Simulation summary

Ag4Au5Sn in P4/mmm; r2SCAN; Ag 4d PDOS at EF (states/eV/Ag atom) 0.047; Au 5d PDOS at EF (states/eV/Au atom) 0.071; Sn 5s PDOS at EF (states/eV/Sn atom) 0.11; Sn 5p PDOS at EF (states/eV/Sn atom) 0.41
Dy5 Mo2 O12 in C2; r²SCAN+U; spacing between the uppermost valence band and the next one of like spin 0.79 eV
Cs2RbZrCl6 in R-3m; r²SCAN+rVV10; formation enthalpy -2.25 eV/atom
H6 K1 Rb2 V1 in Fm-3m; r2SCAN; spacing between the uppermost valence band and the next one of like spin 0.00 eV; energy separation between the spin-up and spin-down valence-band maxima 1.61 eV
Ir3 Sn1 Sr2 in R-3m; r2SCAN; plasma energy 3.66 eV; rms Fermi velocity ⟨v_F²⟩^(1/2) 4.25 ×10⁵ m/s; interconnect figure of merit ρλ 16.8 ×10⁻¹⁶ Ω m²; smallest principal plasma frequency 3.42 eV; highest plasma frequency ωp in any direction 4.10 eV; best-axis ρλ 14.9 ×10⁻¹⁶ Ω m²
Pd14 Sn1 Te1 in P4/mmm; r2SCAN; DOS(EF) 0.76 per eV per atom
Fe8Ga in I4/mmm; r2SCAN; volume 12.0 Å^3/atom
Ag1 Nb2 S4 Sn1 in P-3m1; r2SCAN; ρλ product along the least favorable axis 94.1 ×10⁻¹⁶ Ω m²
C2H5Cu2N5O5S in P2_1/c; r²SCAN+rVV10; per-atom electron population of the occupied N(2p) states 3.9; occupied N 2p band center relative to the valence band maximum -5.71 eV; per-atom electron population of the occupied H(1s) states 0.4; occupied H 1s band center relative to the valence band maximum -7.86 eV; per-atom electron population of the occupied S(3p) states 1.2; occupied S 3p band center relative to the valence band maximum -6.76 eV
ordered Zr0.5Ti0.5Zn3 in P-6m2; r2SCAN; plasma energy 3.90 eV; rms Fermi velocity ⟨v_F²⟩^(1/2) 4.02 ×10⁵ m/s; interconnect figure of merit ρλ 14.8 ×10⁻¹⁶ Ω m²; smallest principal plasma frequency 3.63 eV; highest plasma frequency ωp in any direction 4.03 eV; best-axis ρλ 14.4 ×10⁻¹⁶ Ω m²
Ca1 Ga3 Mn1 in I-4m2; r2SCAN; unsigned quadrupole coupling constant (QCC) of Mn 24.2 MHz; highest-frequency Mn NQR line 7.25 MHz
Sc8PdAu2 in C2/m; r2SCAN; mean Bader effective charge QB of Sc 1.28 e; mean Bader effective charge QB of Pd -3.51 e; mean Bader effective charge QB of Au -3.35 e
Cs1 I3 K1 Li1 in Cmcm; r²SCAN+rVV10; ΔE(VB1–VB2) 0.00 eV
Au1 Ca2 N1 Zn1 in P2_1/m; r2SCAN; position of the reflectivity dip 400 nm; dip reflectance 30 %
Cs2 H6 Li1 Rh1 in P-3m1; r2SCAN; m*_DOS (electrons) 1.7 m_e; effective density of states in the conduction band at 300 K 5.5e+19 cm⁻³; energy difference between the first and second conduction bands 1.04 eV; hole effective mass 31 m_e; m*_DOS,h 32 m_e; NV (300 K) 4.5e+21 cm⁻³
Mg3 Pd2 Sc1 in Fd-3m; r2SCAN; volume 19.0 Å^3/atom